Simulation summary

compound & symmetry & case & method & remark & result \\
\hline
Ag2ZnO2 & Ibam & - & PBEsol & doubtful & orientationally averaged electronic relative permittivity ε_r,∞ 5.899; long-wavelength index of refraction (isotropic average) 2.429 \\
Cs3RbSe2 & P-4m2 & - & PBEsol+D3(BJ) & - & orientationally averaged electronic relative permittivity ε_r,∞ 3.551; long-wavelength index of refraction (isotropic average) 1.885; birefringence Δn (n_e − n_o) 0.000 \\
K2Ba2BiSb & P-4m2 & superlattice with 2/2 periodicity & r2SCAN & - & orientationally averaged electronic relative permittivity ε_r,∞ 5.788; long-wavelength index of refraction (isotropic average) 2.406 \\
RbCdIrI3BrCl2 & P1 & - & PBEsol & - & orientationally averaged electronic relative permittivity ε_r,∞ 4.180; long-wavelength index of refraction (isotropic average) 2.044 \\
K2NaP & F-43m & - & PBEsol & doubtful & orientationally averaged electronic relative permittivity ε_r,∞ 6.838; long-wavelength index of refraction (isotropic average) 2.615 \\
Li2LaAlO4 & I-42m & - & PBEsol+D3(BJ) & - & orientationally averaged electronic relative permittivity ε_r,∞ 3.813; long-wavelength index of refraction (isotropic average) 1.953; birefringence Δn (n_e − n_o) 0.045 \\
KMg4As3 & P4/mmm & - & PBEsol & doubtful & orientationally averaged electronic relative permittivity ε_r,∞ 8.049; Tr(κ_L)/3 at room temperature 1.675 W m⁻¹ K⁻¹; in-plane (⊥ c) lattice thermal conductivity at room temperature 2.306 W m⁻¹ K⁻¹; lattice thermal conductivity parallel to c (300 K) 0.412 W m⁻¹ K⁻¹; directionally averaged lattice thermal conductivity at room temperature without isotope scattering 1.724 W m⁻¹ K⁻¹; long-wavelength index of refraction (isotropic average) 2.837 \\
ordered Cd0.125Zn0.875Se0.25Te0.75 & Pmm2 & +0.8% isotropic strain within the (010) plane & PBEsol & doubtful & orientationally averaged electronic relative permittivity ε_r,∞ 8.889; long-wavelength index of refraction (isotropic average) 2.981 \\